Computed values

Task: estimate the vdW-DF-cx result for a (11-20)-oriented surface of La₂Zr₃Zn₂ in R3m (10.2 Å film) (remark: doubtful: it includes the strain energy of another functional's geometry).
Answer: surface energy 1.47 J/m2

Q: What does PBEsol give for V₅GaAl₂ in I4/mmm?
A: The formation energy is -0.17 eV/atom.

Q: What does PBEsol give for a (1 0 1)-oriented surface of BaNiSi in P4/nmm (11.1 Å film)?
A: The surface energy is 0.76 J/m2.

Task: estimate the MS-B86bl result for Hf₃RhAu₂Al₃ in P-62m.
Answer: density of states within about 0.2 eV of the Fermi level 0.481 states/eV per atom